Computed values

rSCAN gives zinc-blende ZnTe a hole mass (harmonic mean over directions) of 0.226 m_e. As measured, ZnTe (F-43m) has a hole mass of 0.6 m_e (300 K).